DFT results

- NiAs-type magnesium sulfide, (10-12) surface: DFT (r2SCAN) surface energy per unit area 0.80 J/m2